First-principles data

Si: silicon with 1 F and 2 Si added, structure 730f58 / PBEsol / E − E_start: 0.30 eV
HfO2: monoclinic HfO2 with 1 Cu, 1 F and 1 H added, and 1 O removed, in charge state +1, structure 50a4e9 / PBEsol / E − E_start: -1.76 eV
Ge: germanium with 4 O and 1 Sn added, and 1 Ge removed, structure 5e731b / PBEsol / E − E_start: -1.09 eV
SiC: 4H-SiC with 3 C added, in charge state +1, structure 598f6d / PBEsol / E − E_start: -1.62 eV
Al2O3: α-Al2O3 with 1 C and 1 N added, and 1 Al and 2 O removed, structure b8d946 / PBEsol / E − E_start: -1.02 eV
SiO2: α-quartz with 2 H added, in charge state +2, structure 267abf / PBEsol / E − E_start: -0.85 eV
ZrO2: monoclinic ZrO2 with 2 Cl and 1 F added, and 2 O removed, in charge state +1, structure 07a1d5 / r2SCAN meta-GGA / E − E_start: -2.25 eV